Calculated properties

crystal & symmetry & case & functional & computed E$_P$ at the smallest direct gap [eV] \\
\hline
tetragonal Cu$_2$SrO$_2$ & I4$_1$/amd & gap: HSE06, wavelength: 589, thickness: 500 & r²SCAN & 3.58 \\